Compound; Space group; System; Functional; Average distance between Pd and its 11 nearest neighbours [Å]
CoNiPdInSb; Pmc21, No. 26; 2 + 2 superlattice; DFT (PBEsol); 2.771
Ni2Pd2Au; Pmmn; 2 + 2 superlattice; DFT (PBEsol); 2.674